Within GGA-PBE, the (11-20) surface of AuInSeTe [R3m] (4.5 Å film) is found to have an E_vac − E_VBM of 5.6 eV.
Within LDA, the (10-10) surface of wurtzite BP [P63mc] (5.5 Å film) is found to have an E_vac − E_VBM of 5.6 eV.
Within r²SCAN, the (11-20) surface of CuPt-ordered InGaSb2 [R3m] (4.5 Å film) is found to have an E_vac − E_VBM of 5.0 eV.
Within AM05, a (001)-oriented slab of ZnP2 (~14 Å thick, outermost P replaced by Sb) is found to have an E_vac − E_VBM of 4.1 eV.
The (11-20) surface of ZnCdO2 [R3m] (d_slab = 6.7 Å) was studied in PBE+D3(BJ), where its E_vac − E_VBM equals 5.7 eV.
Within SCAN, the (110) surface of InScN2 [P4/mmm] (d_slab = 11.4 Å) is found to have an E_vac − E_VBM of 3.9 eV.
The (10-10) surface of MgSr2H6 [P-3m1] (d_slab = 9.4 Å) was studied in GGA-PBE, where its E_vac − E_VBM equals 2.8 eV.
The (0001) surface of β-Si3N4 [P63/m] (4.4 Å film) was studied in LDA, where its E_vac − E_VBM equals 6.1 eV.
A (101)-oriented slab of BiSc2O4Br (thickness t ≈ 7 Å (ordered-cell indices), S substitution at the outermost O sites) was studied in HSEsol, where its E_vac − E_VBM equals 7.2 eV.
Within PBE+D3(BJ), the (010) surface of AlGaS3 [Cm] (d_slab = 7.2 Å) is found to have an E_vac − E_VBM of 5.4 eV.
The (11-20) surface of ZnMgO2 [P3m1] (d_slab = 6.5 Å) was studied in GGA-PBEsol, where its E_vac − E_VBM equals 5.8 eV.
Within LAK, the (100) surface of Si5C3Ge2 [C2] (d_slab = 15.3 Å) is found to have an E_vac − E_VBM of 4.8 eV.
The (11-20) surface of AlBNP [P3m1] (d_slab = 6.3 Å) was studied in HSE06@PBE, where its E_vac − E_VBM equals 5.8 eV.
A neutral Se-on-Te antisite (site 2 of 3) in a sheet of Sb4SeTe5 (cell size N_atoms = 20) was studied in GGA-PBE (remark: doubtful), where its E_vac − E_VBM equals 5.1 eV.
A (11-20) film of MgCdS2 (about 8 Å thick ({110} on the underlying cubic axes)) was studied in HSE06@PBE, where its E_vac − E_VBM equals 7.0 eV.
Within HSE, a two-dimensional (2D) nanosheet of BiSbTe3 is found to have an E_vac − E_VBM of 5.5 eV.
Within RPBE, the (001) surface of Al4SiO8 [C2/m] (d_slab = 14.8 Å) is found to have an E_vac − E_VBM of 6.4 eV.
A two-dimensional (2D) nanosheet of SnSSe was studied in GGA-PBEsol, where its E_vac − E_VBM equals 6.2 eV.
Within GGA-PBE, the (11-20) surface of MgSiN2 [R-3m] (d_slab = 8.5 Å) is found to have an E_vac − E_VBM of 4.8 eV.
Within PBE+U, the (001) surface of rutile VO2 (d_slab = 7.0 Å) (remark: doubtful) is found to have an E_vac − E_VBM of 5.4 eV.
A (110)-oriented slab of GaSb (~11 Å thick, outermost Sb replaced by As) was studied in PBE0@PBE, where its E_vac − E_VBM equals 5.3 eV.
A (001)-oriented slab of CaRb2H4 (~15 Å thick, outermost H replaced by F) was studied in HSE, where its E_vac − E_VBM equals 4.4 eV.
The (100) surface of Zn2CdS2Se [Imm2] (d_slab = 8.0 Å) was studied in revPBE, where its E_vac − E_VBM equals 5.7 eV.
A (001)-oriented slab of ZrSiO4 (film thickness ~8 Å) was studied in GGA-PBE, where its E_vac − E_VBM equals 7.4 eV.